clean GaAs(001)-β2(2×4), neutral Se atom on As's site, 2.55 nm² cell / r2SCAN+rVV10 (remark: includes a rearrangement of the surface; the reference has a trapped carrier, so it depends on that one's depth) / mean length of the Se atom's bonds to the host (in the third atomic layer (a fourfold site)): 2.52 Å / mean length of the Se atom's bonds to the host (in the third atomic layer (a threefold site next to one anion)): 2.37 Å
H-terminated InP(001)-(2×2), neutral Se atom on P's site, a single H on every dimer, surface cell of 1.39 nm² / r2SCAN+rVV10 (remark: includes a rearrangement of the surface) / mean length of the Se atom's bonds to the host (in the top atomic layer (a covered site)): 2.74 Å